First-principles data

| formula | space group | system | functional | remark | result |
|---|---|---|---|---|---|
| elemental silicon-I | - | substitutional Sb impurity complexed with a substitutional Te impurity (SbSi–TeSi), overall spin moment 1 μB when the defect charge is +2, 0 μB when it is +1 | HSE06 | it has rearranged away from the named sites; the pair isn't bound at some charges; other motions may carry the capture; one vibration describes it poorly; such barriers missed their lab check, and real ones can be far lower | electron capture barrier from Marcus theory (initial charge state +2) 0.13 eV |
| anatase titanium(IV) oxide | - | Cu substitutional on Ti (CuTi), overall spin moment 2 μB when the defect charge is -1, 1 μB when it is -2 | r2SCAN | the carrier changes its orbital on the way; such barriers missed their lab check, and real ones can be far lower | electron capture barrier from Marcus theory (initial charge state -1) 0.02 eV |
| β-gallium sesquioxide | - | Mo substitutional on Ga (MoGa), Ga site with O coordination number 6 and average bond distance 2.00 Å, supercell moment 0 μB for charge +3, 1 μB for charge +2, metastable atomic arrangement for charge +3 | HSE06 | such barriers missed their lab check, and real ones can be far lower | electron capture barrier from Marcus theory (initial charge state +3) 0.89 eV |
| cubic gallium monophosphide | - | As substitutional on Ga (AsGa), overall spin moment 0 μB when the defect charge is 0, 1 μB when it is -1 | DD-r²SCAN | the carrier changes its orbital on the way; from an extrapolated curve; such barriers missed their lab check, and real ones can be far lower | electron capture barrier from Marcus theory (initial charge state 0) 0.05 eV |
| InGaZnO4 (indium gallium zinc oxide) | P2/m | Zn-on-Ga antisite defect complexed with a Ga-site vacancy (ZnGa–VGa), no cation disorder, net spin moment 0 μB in charge state -2 and 1 μB in charge state -3, charge state -2 being a metastable configuration | HSE06 | one charge is never the lowest (negative U); may be a broken-symmetry spin state; the pair isn't bound at some charges; the carrier changes its orbital on the way; such barriers missed their lab check, and real ones can be far lower | Marcus barrier for hole capture in charge state -3 0.07 eV |
| baddeleyite-type hafnium(IV) oxide | - | Si substitutional on Hf complexed with a W substitutional on Hf (SiHf–WHf), total magnetization (μB): 1 for q = -1, 2 for q = -2, metastable minimum for q = -1 | HSE06 | may be a broken-symmetry spin state; the carrier changes its orbital on the way; such barriers missed their lab check, and real ones can be far lower | electron capture barrier from Marcus theory (initial charge state -1) 0.02 eV |
| cubic Y2O3 | Ia-3 | interstitial O, net spin 1 μB at charge +1 and 0 μB at charge 0 | HSE06 | from an extrapolated curve; such barriers missed their lab check, and real ones can be far lower | electron capture barrier from Marcus theory (initial charge state +1) 1.99 eV |
| monoclinic zirconium(IV) oxide | P21/c | Ag substitutional on Zr (AgZr), total magnetization (μB): 1 for q = +2, 0 for q = +1, metastable minimum for q = +1 | HSE06 | the same atoms are lower as another defect; the host also self-traps holes; from an extrapolated curve; such barriers missed their lab check, and real ones can be far lower | Marcus barrier for hole capture in charge state +1 0.12 eV |
| alpha-quartz silicon(IV) oxide | P3221 | Sn substitutional on Si complexed with a Si-site vacancy (SnSi–VSi), overall spin moment 0 μB when the defect charge is -2, 1 μB when it is -3 | HISS | the same atoms are lower as another defect; a lower electronic state was found; it has rearranged away from the named sites; one charge is never the lowest (negative U); an unsure charge correction; other motions may carry the capture; one vibration describes it poorly; the carrier changes its orbital on the way; from an extrapolated curve; such barriers missed their lab check, and real ones can be far lower | Marcus barrier for hole capture in charge state -3 0.34 eV |
| wurtzite gallium mononitride | - | Cd substitutional on Ga complexed with a Cd substitutional on Ga (CdGa–CdGa), overall spin moment 2 μB when the defect charge is 0, 1 μB when it is -1 | r2SCAN | such barriers missed their lab check, and real ones can be far lower | Marcus barrier for hole capture in charge state -1 0.01 eV |
| α-aluminum(III) oxide | - | Si substitutional on Al complexed with H at an interstitial site (Si_Al–H_i), overall spin moment 0 μB when the defect charge is +2, 1 μB when it is +1 | DD-r²SCAN | it has rearranged away from the named sites; one charge is never the lowest (negative U); the pair isn't bound at some charges; other motions may carry the capture; one vibration describes it poorly; from an extrapolated curve; such barriers missed their lab check, and real ones can be far lower | Marcus barrier for hole capture in charge state +1 0.27 eV |
| β-trisilicon tetranitride | - | B substitutional on Si complexed with a N-site vacancy (BSi–VN), 3-fold Si-coordinated N site, mean distance 1.73 Å, total magnetic moment 0 μB for q = 0 and 1 μB for q = -1 | HSE06 | one charge is never the lowest (negative U); such barriers missed their lab check, and real ones can be far lower | electron capture barrier from Marcus theory (initial charge state 0) 0.00 eV |
| bixbyite diindium trioxide | Ia-3 | Zn substitutional on In (ZnIn), In site with O coordination number 6 and average bond distance 2.19 Å, supercell moment 1 μB for charge 0, 0 μB for charge -1, metastable atomic arrangement for charge 0 | r2SCAN | the same atoms are lower as another defect; from an extrapolated curve; such barriers missed their lab check, and real ones can be far lower | electron capture barrier from Marcus theory (initial charge state 0) 0.25 eV |
| hexagonal lanthanum sesquioxide | - | C substitutional on O (CO), total magnetization (μB): 1 for q = +3, 2 for q = +2, metastable minimum for q = +3 | DD-r²SCAN | one charge is never the lowest (negative U); the host also self-traps holes; such barriers missed their lab check, and real ones can be far lower | Marcus barrier for hole capture in charge state +2 0.24 eV |
| 4H-carborundum | - | B substitutional on C complexed with a Mg substitutional on Si (BC–MgSi), hexagonal (h) Si site and quasicubic (k) C site, spin moment 2 μB (q = +1) and 1 μB (q = 0), metastable at q = +1 | HISS | one charge is never the lowest (negative U); such barriers missed their lab check, and real ones can be far lower | Marcus barrier for hole capture in charge state 0 0.00 eV |
| BN (boron nitride) | F-43m | Ni substitutional on B (NiB), overall spin moment 2 μB when the defect charge is +1, 3 μB when it is 0 | DD-r²SCAN | such barriers missed their lab check, and real ones can be far lower | Marcus barrier for hole capture in charge state 0 0.00 eV |